Compound	Space group	Theory	Result
Tb2CaS4	I-42d	r2SCAN, without spin-orbit coupling, at 300 K	density-of-states mass of the electrons 0.62 mₑ; density-of-states mass of the holes 3.00 mₑ
CdBaGeSe4	Ama2	r2SCAN+rVV10	density-of-states mass of the electrons 0.47 mₑ; density-of-states mass of the holes 1.35 mₑ; electrons' least distance to the next band, among the states near their edge 0.73 eV; electron mass in the lightest direction 0.45 mₑ; electron mass in the heaviest direction 0.52 mₑ; distance from the electrons' edge to the other spin's 0.00 eV
DyAgTe2	P-421m	r2SCAN, at 300 K	density-of-states mass of the electrons 0.74 mₑ; density-of-states mass of the holes 0.45 mₑ
Zn4TeS3	P-43m	a calculation of effective masses (r2SCAN on HSE06's structure, without spin-orbit coupling)	density-of-states mass of the electrons 0.20 mₑ; density-of-states mass of the holes 2.04 mₑ; mean hole mass 0.73 mₑ; electrons' least distance to the next band, among the states near their edge 1.68 eV; electron mass in the lightest direction 0.20 mₑ; electron mass in the heaviest direction 0.20 mₑ
CsZr2(AsO4)3	R-3c	a calculation of effective masses (r2SCAN on HSE06's structure, without spin-orbit coupling)	density-of-states mass of the electrons 12.81 mₑ; density-of-states mass of the holes 5.37 mₑ; mean hole mass 7.21 mₑ; electrons' least distance to the next band, among the states near their edge 0.00 eV; electron mass in the lightest direction 4.28 mₑ; electron mass in the heaviest direction 7.85 mₑ
Sc2GeTe4	R-3m	r2SCAN	density-of-states mass of the electrons 5.70 mₑ; density-of-states mass of the holes 1.32 mₑ; electrons' least distance to the next band, among the states near their edge 0.00 eV; electron mass in the lightest direction 1.22 mₑ; electron mass in the heaviest direction 2.48 mₑ; distance from the electrons' edge to the other spin's 0.00 eV
Mg2Te3O8	C2/c	r2SCAN, without spin-orbit coupling, at 300 K	density-of-states mass of the electrons 2.50 mₑ; density-of-states mass of the holes 3.71 mₑ
Au2Se3O10	Cmc21	r2SCAN+rVV10	density-of-states mass of the electrons 0.83 mₑ; density-of-states mass of the holes 5.06 mₑ; electrons' least distance to the next band, among the states near their edge 0.21 eV; electron mass in the lightest direction 0.23 mₑ; electron mass in the heaviest direction 2.35 mₑ; distance from the electrons' edge to the other spin's 0.00 eV
germanium disulfide	I-42d	a calculation of effective masses (r2SCAN on HSE06's structure, without spin-orbit coupling)	density-of-states mass of the electrons 2.83 mₑ; density-of-states mass of the holes 2.40 mₑ; mean hole mass 1.55 mₑ; electrons' least distance to the next band, among the states near their edge 0.00 eV; electron mass in the lightest direction 0.82 mₑ; electron mass in the heaviest direction 1.49 mₑ
hafnium carbodiimide	Pbcn	a calculation of effective masses (r2SCAN on HSE06's structure, without spin-orbit coupling)	density-of-states mass of the electrons 1.02 mₑ; density-of-states mass of the holes 1.64 mₑ; mean hole mass 1.22 mₑ; electrons' least distance to the next band, among the states near their edge 0.17 eV; electron mass in the lightest direction 0.56 mₑ; electron mass in the heaviest direction 2.29 mₑ
mullite-type Al2Ga2Bi2O9	-	a calculation of effective masses (r2SCAN on HSE06's structure, without spin-orbit coupling)	density-of-states mass of the electrons 0.68 mₑ; density-of-states mass of the holes 3.88 mₑ; mean hole mass 2.53 mₑ; electrons' least distance to the next band, among the states near their edge 0.79 eV; electron mass in the lightest direction 0.49 mₑ; electron mass in the heaviest direction 1.33 mₑ
AlSiCN	Pmn21	a calculation of effective masses (r2SCAN on HSE06's structure, without spin-orbit coupling)	density-of-states mass of the electrons 1.13 mₑ; density-of-states mass of the holes 1.06 mₑ; mean hole mass 0.66 mₑ; electrons' least distance to the next band, among the states near their edge 0.00 eV; electron mass in the lightest direction 0.34 mₑ; electron mass in the heaviest direction 0.73 mₑ
InGeTe3	P-31m	r2SCAN+rVV10	density-of-states mass of the electrons 0.49 mₑ; density-of-states mass of the holes 2.18 mₑ; electrons' least distance to the next band, among the states near their edge 0.06 eV; electron mass in the lightest direction 0.33 mₑ; electron mass in the heaviest direction 0.43 mₑ; distance from the electrons' edge to the other spin's 0.00 eV
barium digermanate	Cmce	r2SCAN	density-of-states mass of the electrons 0.33 mₑ; density-of-states mass of the holes 4.55 mₑ; electrons' least distance to the next band, among the states near their edge 0.54 eV; electron mass in the lightest direction 0.28 mₑ; electron mass in the heaviest direction 0.47 mₑ; distance from the electrons' edge to the other spin's 0.00 eV
Mg2Ge3O8	P4332	r2SCAN, without spin-orbit coupling, at 300 K	density-of-states mass of the electrons 0.35 mₑ; density-of-states mass of the holes 20.62 mₑ
indium monosulfide	Pnnm	r2SCAN, without spin-orbit coupling, at 300 K	density-of-states mass of the electrons 0.69 mₑ; density-of-states mass of the holes 1.06 mₑ
thortveitite-type scandium pyrogermanate	C2/m	r2SCAN	density-of-states mass of the electrons 2.78 mₑ; density-of-states mass of the holes 11.81 mₑ; electrons' least distance to the next band, among the states near their edge 0.26 eV; electron mass in the lightest direction 1.73 mₑ; electron mass in the heaviest direction 3.44 mₑ; distance from the electrons' edge to the other spin's 0.00 eV
In7Te10	R32	r2SCAN+rVV10	density-of-states mass of the electrons 1.25 mₑ; density-of-states mass of the holes 5.47 mₑ; electrons' least distance to the next band, among the states near their edge 0.02 eV; electron mass in the lightest direction 0.54 mₑ; electron mass in the heaviest direction 1.30 mₑ; distance from the electrons' edge to the other spin's 0.00 eV
AlCa3Sb3	Pnma	r2SCAN+rVV10	density-of-states mass of the electrons 0.52 mₑ; density-of-states mass of the holes 0.69 mₑ; electrons' least distance to the next band, among the states near their edge 0.08 eV; electron mass in the lightest direction 0.14 mₑ; electron mass in the heaviest direction 1.50 mₑ; distance from the electrons' edge to the other spin's 0.00 eV
CdBaF4	I41/amd	r2SCAN+rVV10	density-of-states mass of the electrons 0.52 mₑ; density-of-states mass of the holes 11.31 mₑ; electrons' least distance to the next band, among the states near their edge 2.83 eV; electron mass in the lightest direction 0.51 mₑ; electron mass in the heaviest direction 0.54 mₑ; distance from the electrons' edge to the other spin's 0.00 eV
Bi3B5O12	Pnma	r2SCAN	density-of-states mass of the electrons 2.51 mₑ; density-of-states mass of the holes 3.95 mₑ; electrons' least distance to the next band, among the states near their edge 0.00 eV; electron mass in the lightest direction 0.65 mₑ; distance from the electrons' edge to the other spin's 0.00 eV; electrons' distance to the next band at their edge 0.00 eV
Sn3Cd2O8	P4332	r2SCAN, without spin-orbit coupling, at 300 K	density-of-states mass of the electrons 0.25 mₑ; density-of-states mass of the holes 12.56 mₑ
InLa3Te6	P21212	r2SCAN+rVV10	density-of-states mass of the electrons 0.77 mₑ; density-of-states mass of the holes 1.55 mₑ; electrons' least distance to the next band, among the states near their edge 0.00 eV; electron mass in the lightest direction 0.28 mₑ; electron mass in the heaviest direction 2.60 mₑ; distance from the electrons' edge to the other spin's 0.00 eV
zircon-type scandium vanadate	-	a calculation of effective masses (r2SCAN on HSE06's structure, without spin-orbit coupling)	density-of-states mass of the electrons 1.12 mₑ; density-of-states mass of the holes 4.35 mₑ; mean hole mass 3.68 mₑ; electrons' least distance to the next band, among the states near their edge 0.78 eV; electron mass in the lightest direction 0.90 mₑ; electron mass in the heaviest direction 1.30 mₑ
W2TiO8	C2/c	r2SCAN	density-of-states mass of the electrons 3.26 mₑ; density-of-states mass of the holes 4.33 mₑ; electrons' least distance to the next band, among the states near their edge 0.09 eV; electron mass in the lightest direction 1.26 mₑ; electron mass in the heaviest direction 4.54 mₑ; distance from the electrons' edge to the other spin's 0.00 eV
MoYN2	P-1	r2SCAN, without spin-orbit coupling, at 300 K	density-of-states mass of the electrons 1.54 mₑ; density-of-states mass of the holes 1.67 mₑ
BaTe4O9	C2/c	r2SCAN	density-of-states mass of the electrons 1.99 mₑ; density-of-states mass of the holes 3.85 mₑ; electrons' least distance to the next band, among the states near their edge 0.00 eV; electron mass in the lightest direction 1.68 mₑ; electron mass in the heaviest direction 2.60 mₑ; distance from the electrons' edge to the other spin's 0.00 eV
Zn2SeS	P-4m2	r2SCAN+rVV10	density-of-states mass of the electrons 0.17 mₑ; density-of-states mass of the holes 1.49 mₑ; electrons' least distance to the next band, among the states near their edge 1.18 eV; electron mass in the lightest direction 0.17 mₑ; electron mass in the heaviest direction 0.17 mₑ; distance from the electrons' edge to the other spin's 0.00 eV
Lu2PbS4	Pnma	r2SCAN+rVV10	density-of-states mass of the electrons 1.42 mₑ; density-of-states mass of the holes 2.42 mₑ; electrons' least distance to the next band, among the states near their edge 0.00 eV; electron mass in the lightest direction 0.75 mₑ; electron mass in the heaviest direction 1.74 mₑ; distance from the electrons' edge to the other spin's 0.00 eV
Mg3ZnS4	Pmn21	a calculation of effective masses (r2SCAN on HSE06's structure, without spin-orbit coupling)	density-of-states mass of the electrons 0.27 mₑ; density-of-states mass of the holes 1.69 mₑ; mean hole mass 1.31 mₑ; electrons' least distance to the next band, among the states near their edge 0.86 eV; electron mass in the lightest direction 0.26 mₑ; electron mass in the heaviest direction 0.29 mₑ
ZrAg2Sr2S5	C2/m	r2SCAN, without spin-orbit coupling, at 300 K	density-of-states mass of the electrons 0.85 mₑ; density-of-states mass of the holes 0.76 mₑ
rutile GeO2	P42/mnm	a calculation of effective masses (r2SCAN on HSE06's structure, without spin-orbit coupling)	density-of-states mass of the electrons 0.27 mₑ; density-of-states mass of the holes 1.37 mₑ; mean hole mass 1.39 mₑ; electrons' least distance to the next band, among the states near their edge 4.04 eV; electron mass in the lightest direction 0.24 mₑ; electron mass in the heaviest direction 0.30 mₑ